formula, space group, functional, computed E_onset − E_g [eV], absorption threshold for vertical transitions at α = 10 μm⁻¹ [eV], direct absorption coefficient at 589 nm [per μm], η_max of an ideal 0.5 μm thick solar cell (direct transitions only) [%]
GdPSeS3, P21/m, r2SCAN+rVV10 shifted to the HSE06 gap, 0.51, 3.64, 0.00, 3.8
W3MoTe4Se4, P3m1, r2SCAN shifted to the HSE06 gap with spin–orbit coupling, 0.64, 1.71, 23, 13.3
rhombohedral Zn₄NaAs₃, R3̄m, r2SCAN shifted to the HSE06 gap, 0.81, 1.92, 22, 15.8
Ni3Mn2Ti(PO4)6, P1, r2SCAN+U shifted to the HSE06 gap, 0.00, 1.81, 16, 33.6
LiY5Mo2O12, Cm, r2SCAN+U shifted to the HSE06 gap, 0.17, 3.75, 0.40, 10.4
tetragonal InTlF₂, P4mm, r2SCAN shifted to the HSE06 gap with spin–orbit coupling, 0.82, 2.34, 7.8, 6.3
triclinic C₁₂H₁₆NiO₂S₈, P1̄, r2SCAN+rVV10 shifted to the HSE06 gap, 0.00, 1.02, 3.7, 29.6
orthorhombic Ag₂SrSiSe₄, I222, r2SCAN+rVV10 shifted to the HSE06 gap, 1.38, 3.07, 0.46, 7.5
orthorhombic WK₃N₃, Cmcm, r2SCAN shifted to the HSE06 gap, 0.12, 2.74, 0.00, 10.0
monoclinic VMn₂O₉, P2₁, r2SCAN+U+rVV10 shifted to the HSE06 gap, 0.16, 2.25, 0.55, 17.3
monoclinic Ru₂SbAs₃, Pm, r2SCAN shifted to the HSE06 gap, 0.60, 1.58, 24, 12.8
rhombohedral CeRaAs₂, R3̄m, r2SCAN+rVV10 shifted to the HSE06 gap, 0.22, 1.37, 54, 25.1
Tl2BiFeO6, C2/c, r2SCAN+U shifted to the HSE06 gap, 0.03, 2.46, 0.00, 14.4
monoclinic CuRbCl₄, P2₁/c, r2SCAN+rVV10 shifted to the HSE06 gap, 0.12, 2.10, 11, 20.8
hexagonal MoW₂Te₆, P6̄m2, r2SCAN shifted to the HSE06 gap with spin–orbit coupling, 0.21, 1.69, 26, 25.9
Cd5SeS4, R3m, r2SCAN+rVV10 shifted to the HSE06 gap, 0.09, 3.26, 2.7, 24.8